DFT results

At the DFT (PBEsol) level, PbHfCa$_{2}$O$_{6}$ (No. 14) (remark: doubtful) shows a m$_{h}$* (harmonic average over directions) of 1.266 m0. According to DFT (PBEsol), SnTiSi$_{2}$O$_{8}$ (No. 47) has a m$_{h}$* (harmonic average over directions) of 1.729 m0, a G$_{VRH}$ of 124.4 GPa, an isotropic Young's modulus in the Voigt–Reuss–Hill (VRH) scheme of 317.6 GPa, a maximum zone-centre phonon frequency ω$_{max}$ of the modelled cell of 904.6 cm^-1, a ν$_{VRH}$ of 0.276 and a longitudinal sound speed in the polycrystalline material of 8.960 km s⁻¹. According to DFT-LDA, ZnSbI (No. 63) has a m$_{h}$* (harmonic average over directions) of 0.160 m0. According to DFT-LDA, CsTl4I5 (Immm) (remark: doubtful) has a m$_{h}$* (harmonic average over directions) of 0.710 m0. At the optPBE-vdW level, Sn$_{2}$HfS$_{3}$Se$_{3}$ (No. 146) shows a m$_{h}$* (harmonic average over directions) of 0.359 m0. At the r²SCAN+D3(BJ)+SOC level, a 2D sheet of HgTeCl (No. 2) (1 ML) shows a m$_{h}$* (harmonic average over directions) of 0.276 m0. According to r2SCAN meta-GGA, BiYSb$_{4}$O$_{8}$BrCl (No. 107) has a m$_{h}$* (harmonic average over directions) of 0.779 m0, a G$_{VRH}$ of 42.86 GPa, an isotropic Young's modulus in the Voigt–Reuss–Hill (VRH) scheme of 109.0 GPa, a ΔE$_{mix}$ vs. I4/mmm Bi$_{2}$Sb$_{4}$O$_{8}$BrCl and I4/mmm Y$_{2}$Sb$_{4}$O$_{8}$BrCl of 3.603 meV/atom, a ν$_{VRH}$ of 0.271 and a longitudinal sound speed in the polycrystalline material of 4.568 km s⁻¹. At the PBEsol+U level, SnZnO$_{3}$ (No. 167) shows a m$_{h}$* (harmonic average over directions) of 1.757 m0. At the r²SCAN+D3(BJ) level, a 2D sheet of ordered GaTe$_{0.5}$S$_{0.5}$ (No. 164) (4 ML) shows a m$_{h}$* (harmonic average over directions) of 0.197 m0. According to LAK, MnMg$_{2}$I$_{3}$Br$_{3}$ (No. 1) (remark: doubtful) has a m$_{h}$* (harmonic average over directions) of 1.021 m0. According to DFT (PBEsol), SnZnCuNaS$_{4}$ (No. 82) has a m$_{h}$* (harmonic average over directions) of 0.402 m0, a G$_{VRH}$ of 18.41 GPa, an isotropic Young's modulus in the Voigt–Reuss–Hill (VRH) scheme of 49.94 GPa, a ΔE$_{mix}$ vs. I$\bar{4}$2m Na$_{2}$ZnSnS$_{4}$ and I$\bar{4}$2m Cu$_{2}$ZnSnS$_{4}$ of 29.41 meV/atom, a ν$_{VRH}$ of 0.356 and a longitudinal sound speed in the polycrystalline material of 4.651 km s⁻¹. According to r2SCAN meta-GGA, Tl$_{2}$LaAcTe$_{2}$Se$_{2}$ (No. 10) has a m$_{h}$* (harmonic average over directions) of 0.293 m0, a G$_{VRH}$ of 17.63 GPa, an isotropic Young's modulus in the Voigt–Reuss–Hill (VRH) scheme of 44.54 GPa, a ΔE$_{mix}$ vs. P2/m AcLaTl$_{2}$Se$_{4}$ and P2/m AcLaTl$_{2}$Te$_{4}$ of 31.49 meV/atom, a ν$_{VRH}$ of 0.263 and a longitudinal sound speed in the polycrystalline material of 2.867 km s⁻¹. According to r²SCAN+D3(BJ), MoCa$_{2}$N$_{3}$ (No. 2) (remark: doubtful) has a m$_{h}$* (harmonic average over directions) of 1.447 m0. At the r2SCAN meta-GGA level, Be$_{3}$Li$_{6}$Si$_{2}$Ge (No. 44) shows a m$_{h}$* (harmonic average over directions) of 0.116 m0, a G$_{VRH}$ of 62.42 GPa, an isotropic Young's modulus in the Voigt–Reuss–Hill (VRH) scheme of 141.5 GPa, a maximum zone-centre phonon frequency ω$_{max}$ of the modelled cell of 509.5 cm^-1, a ΔE$_{mix}$ vs. F$\bar{4}$3m Li$_{2}$BeSi and F$\bar{4}$3m Li$_{2}$BeGe of -0.057 meV/atom and a ν$_{VRH}$ of 0.134. At the vdW-DF3-opt1 level, cesium zinc arsenide (Cs₄ZnAs₂) (R-3m, #166) shows a m$_{h}$* (harmonic average over directions) of 1.190 m0. At the DFT-LDA level, LuLiTe$_{2}$ (No. 164) shows a m$_{h}$* (harmonic average over directions) of 0.279 m0.